* orthorhombic intermetallic Li3Ca2Sc3 (No. 38): LDA bulk modulus 30 GPa
* Ti13Co2 (P-1), neutral Ti-on-Co antisite, 30-atom cell: HSE06 density of states within about 0.4 eV of the Fermi level 0.726 states/eV per atom
* Co2PtAl3 (P2/m): PBEsol bulk modulus 196 GPa
* Ti2Co (Fd-3m), Zr substituting for Ti (6-fold site), 1 in 16: OFR2 (remark: doubtful: it includes the strain energy of another functional's geometry) substitution energy 0.4 eV
* (0 1 0) orthorhombic intermetallic Fe5PtPdNi3 surface (No. 38), 3.6 Å slab: r2SCAN computed band gap 0.0 eV
* tetragonal Ni5InP (nickel indium phosphide) (No. 123), silver dopant on a nickel site (12-fold site), 1 out of 20: r2SCAN+rVV10 density of states within about 0.4 eV of the Fermi level 0.374 states/eV per atom
* (1 0 0) orthorhombic ordered In0.6Ga0.4As0.2Sb0.8 surface (No. 44), 8.9 Å slab: HISS electron affinity 3.9 eV
* (1 1 0) tetragonal intermetallic TaPt surface (No. 129), 7.1 Å slab: r2SCAN+D3(BJ) surface energy 2.6 J/m2
* orthorhombic intermetallic Zn2CuAg (No. 74): LDA density of states within about 0.4 eV of the Fermi level 0.256 states/eV per atom
* monoclinic La2ScInO6 (lanthanum scandium indium oxide) (No. 14): PBEsol shear modulus (Hill average) 69.32 GPa, Young's modulus (Hill average) 181.8 GPa, Poisson's ratio (Hill average) 0.311, longitudinal speed of sound in a polycrystal 6.202 km/s, transverse speed of sound in a polycrystal 3.249 km/s
* trigonal LaMnSbO6 (No. 149): PBEsol magnetic moment 0.3 μB/atom
* Ca3Mg4Y2 (P-3m1): r2SCAN+SOC density of states within about 0.2 eV of the Fermi level 0.872 states/eV per atom